Q: What does r2SCAN with spin–orbit coupling give for cubic antiperovskite Ca3PN?
A: The intrinsic carrier concentration at 600 K is 7.9e+14 cm^-3 and the intrinsic carrier concentration at 900 K is 6.2e+16 cm^-3.

Task: estimate the HSE06 with spin–orbit coupling result for BiAsS3 in Pnma.
Answer: intrinsic carrier concentration at 900 K 7.3e+16 cm^-3

Q: What does r2SCAN with spin–orbit coupling give for Ba2MgP2 in Cmc21?
A: The intrinsic carrier concentration at 600 K is 3.4e+14 cm^-3 and the intrinsic carrier concentration at 900 K is 4.2e+16 cm^-3.

Q: What does HSE06 with spin–orbit coupling give for Ag2CdGeTe2Se2 in C2?
A: The intrinsic carrier concentration at 600 K is 1.7e+16 cm^-3 and the intrinsic carrier concentration at 900 K is 3.4e+17 cm^-3.

Q: What does HSE06 with spin–orbit coupling give for W2MoS6 in P3m1?
A: The intrinsic carrier concentration at 900 K is 2e+16 cm^-3.

Task: estimate the HSE06 with spin–orbit coupling result for rock-salt ScSb in Fm-3m.
Answer: intrinsic carrier concentration at 300 K 6.3e+20 cm^-3, intrinsic carrier concentration at 600 K 6.5e+20 cm^-3 and intrinsic carrier concentration at 900 K 6.8e+20 cm^-3

Q: What does r2SCAN with spin–orbit coupling give for HfNb3O6 in R-3 (remark: The undoped crystal's own electrons and holes change the coefficient by 10 μV/K or more up to 10¹⁸ per cm³ at 900 K, and the second set's often at heavier doping and lower temperature too. Those values hang on the gap, and on giving electrons and holes the same relaxation time. r2SCAN usually makes a gap too narrow. HSE06 gives these bands a gap of 2.00 eV)?
A: The intrinsic carrier concentration at 900 K is 4.1e+17 cm^-3.

Q: What does HSE06 with spin–orbit coupling give for ZnSnAsP in R3m?
A: The intrinsic carrier concentration at 300 K is 3.6e+13 cm^-3, the intrinsic carrier concentration at 600 K is 3.6e+16 cm^-3 and the intrinsic carrier concentration at 900 K is 6e+17 cm^-3.

Q: What does HSE06 with spin–orbit coupling give for LiYCu2P2 in P-3m1?
A: The intrinsic carrier concentration at 300 K is 1.4e+20 cm^-3, the intrinsic carrier concentration at 600 K is 1.5e+20 cm^-3 and the intrinsic carrier concentration at 900 K is 1.8e+20 cm^-3.

Task: estimate the HSE06 with spin–orbit coupling result for Cu2InAlSe3S in P1.
Answer: intrinsic carrier concentration at 900 K 2.4e+15 cm^-3

Task: estimate the r2SCAN with spin–orbit coupling result for NaNbN2 in R-3m.
Answer: intrinsic carrier concentration at 600 K 4.3e+14 cm^-3 and intrinsic carrier concentration at 900 K 7e+16 cm^-3

Q: What does r2SCAN with spin–orbit coupling give for MgHg2Se3 in Imm2 (remark: The undoped crystal's own electrons and holes change the coefficient by 10 μV/K or more up to 10¹⁸ per cm³ at 600 K and up to 10¹⁹ at 900 K, and the second set's often at heavier doping and lower temperature too. Those values, of which some even have their sign reversed, hang on the gap, and on giving electrons and holes the same relaxation time. r2SCAN usually makes a gap too narrow. HSE06 gives these bands a gap of 0.88 eV)?
A: The intrinsic carrier concentration at 300 K is 4.2e+14 cm^-3, the intrinsic carrier concentration at 600 K is 1.3e+17 cm^-3 and the intrinsic carrier concentration at 900 K is 1.2e+18 cm^-3.

Q: What does HSE06 with spin–orbit coupling give for HgSbAs in R3m?
A: The intrinsic carrier concentration at 300 K is 6.4e+20 cm^-3, the intrinsic carrier concentration at 600 K is 6.6e+20 cm^-3 and the intrinsic carrier concentration at 900 K is 7e+20 cm^-3.

Task: estimate the r2SCAN with spin–orbit coupling result for gamma-ZrNiH3 (remark: The undoped crystal's own electrons and holes change the coefficient by 10 μV/K or more up to 10²¹ per cm³ at 300 K, up to 10²¹ at 600 K and up to 10²¹ at 900 K, and the second set's often at heavier doping and lower temperature too. Those values hang on the overlap, and on giving electrons and holes the same relaxation time. r2SCAN can close a real gap).
Answer: intrinsic carrier concentration at 300 K 7.3e+21 cm^-3, intrinsic carrier concentration at 600 K 7.4e+21 cm^-3 and intrinsic carrier concentration at 900 K 7.5e+21 cm^-3

Task: estimate the HSE06 with spin–orbit coupling result for Ga4Se3S in P63mc.
Answer: intrinsic carrier concentration at 900 K 4.8e+14 cm^-3

Task: estimate the r2SCAN with spin–orbit coupling result for CaBi2O4 in Imma.
Answer: intrinsic carrier concentration at 900 K 3.4e+16 cm^-3